Computed values

With harmonic transition-state theory on r2SCAN+rVV10//rev-vdW-DF2, we obtain for the reaction Ru(dmpd)2* → Ru(CH3C(CH)CHC(CH2)CH3)(dmpd)* + H* on Ru(0001) (dmpd: 2,4-dimethylpentadienyl) (remark: the same calculation in rev-vdW-DF2 missed its lab check on barriers; the barrier may be too low, as DFT didn't follow the whole path; no saddle, as the path falls straight to the products) a log10 of the forward rate constant in s⁻¹ (200 °C) of 13.0, a log10 of the forward rate constant in s⁻¹ (300 °C) of 13.1, a log10 of the forward rate constant in s⁻¹ (400 °C) of 13.1, a log10 of the backward rate constant in s⁻¹ (300 °C, per site at unit coverages) of -20.3 and a log10 of the reaction probability per collision from the gas (300 °C) of 0.0. Calculations on *CH3O → *HCHO + *H over Mo(110) with harmonic transition-state theory on rev-vdW-DF2 (remark: this method missed its lab check on barriers) yield a log10 of the forward rate constant in s⁻¹ (200 °C) of 5.1, a log10 of the forward rate constant in s⁻¹ (300 °C) of 6.4, a log10 of the forward rate constant in s⁻¹ (400 °C) of 7.4 and a log10 of the backward rate constant in s⁻¹ (300 °C, per site at unit coverages) of 3.5. With HSE06 on r2SCAN geometries, we obtain for an O atom (bonded to 2 In and 2 Zn; 3.78 Å from the defect) at interstitial H (charge -1; as a hydroxyl; nearest metals Zn at 2.5 Å, In at 2.7 Å, In at 2.9 Å, Zn at 3.0 Å and In at 3.4 Å) in a-InGaZnO4 at a low density of 5.24 g/cm³ (remark: such values missed their lab check; a learned potential made the glass; the structure isn't a minimum in HSE06; it may ionize in a larger cell; metals trap two of the electrons, and in HSE06 such forms are almost never as stable as charge +1; the sign means little, as η is near 1) a quadrupole coupling C_Q of ¹⁷O of -2.03 MHz. Calculations on F_O–V_O in theta-aluminum(III) oxide (C2/m) (in the most stable geometry along its diffusion pathway) with HSE (remark: the pair may not be bound; a rival form or path lies close; not checked against measurements) yield a relaxation volume (charge +3, Fermi level at the valence band top) of 4.5 Å³ and a relaxation volume (charge +3, Fermi level at the conduction band bottom) of 26.3 Å³. Calculations on the reaction O-MoOCl3* + NH3 → O-MoOCl2(NH2)* + HCl (co-reactant's ligand exchange; following O-H* + MoOCl4 → O-MoOCl3* + HCl; the grafted Mo is bonded to one O of the surface) on α-cristobalite SiO2(101) with 4.9 single silanols per nm² (1.63 nm² cell) with HSE06-D3(BJ)//r2SCAN+rVV10 (remark: r2SCAN+rVV10 missed its lab check on barriers; no saddle was found) yield an activation barrier (from the adsorbed state) of 1.72 eV. Calculations on P_Si–H_i in beta-trisilicon tetranitride (P63/m) (spin magnetic moments of 0 and 1 μB in charge states 0 and -1, respectively) with r²SCAN (remark: it has rearranged away from the named sites; one charge is never the lowest (negative U); this method missed its lab check) yield a transition level above valence band (0/-1) of 3.76 eV and a transition level below conduction band (0/-1) of 1.23 eV. Calculations on the reaction O-H* + SiMe3(NMe2) → O-SiMe3* + HNMe2 (first ligand exchange) on silicon (100)-(2×1) surface passivated with one OH and one H per dimer, OH groups in a line on one side of the dimer row (slab model with a 1.18 nm² lateral cell) with r2SCAN+rVV10 (remark: this method missed its lab check on barriers) yield an activation barrier (from the adsorbed state) of 0.54 eV, a transition-state energy (relative to the separated reactants) of -0.28 eV, a reverse barrier (from the adsorbed products) of 0.99 eV and an overall barrier (largest rise from any state to a later one, desorption included) of 0.54 eV. With RPBE//r2SCAN+rVV10, we obtain for the removal of one surface atom as H2O(g) on hydroxylated monoclinic HfO2(001), with 7.6 bridging OH per nm², after adsorbing 0.9 HCl per nm² (1.05 nm² cell) (remark: not checked against measurements; an upper bound) a removal energy (at the easiest site found, with any ligands taken from the surface) of 0.58 eV. With HSE06//r2SCAN+rVV10, we obtain for initially bare MgO(100) after substitution of 5.7 O per nm², each by 2 F (periodic surface cell, 1.41 nm² in area) (remark: a rebuilt layer, which a real surface needn't reach) a highest occupied level of the slab's upper half (relative to vacuum) of -6.49 eV and a lowest unoccupied level of the slab's upper half (relative to vacuum) of -1.18 eV. Calculations on the aqueous conversion of [Cu(H2O)4]⁺ (tetrahedral, singlet) to [Cu(H2O)2]⁺ (linear, singlet) (stoichiometry completed with H₂O(l)) with LC-ωPBE-D3(BJ)/SMD//B3LYP-D4 with no outer waters (remark: not checked against measurements) yield a standard Gibbs energy change at 25 °C of -6.2 kJ/mol.